## a-InZnO (In:Zn = 1:2), Zn atom (bonded to 4 O; 2.63 Å from the defect) at interstitial H (charge -1; as a hydroxyl; nearest metals Zn at 2.2 Å, In at 2.5 Å, Zn at 2.5 Å, Zn at 2.6 Å and Zn at 2.7 Å)
HSE06 on r²SCAN geometries results
remark: such values missed their lab check; a learned potential made the glass; it may ionize in a larger cell; metals trap two of the electrons, and in HSE06 such forms are almost never as stable as charge +1; includes a lasting rearrangement of the glass
quadrupole coupling C_Q of ⁶⁷Zn: 22.8 MHz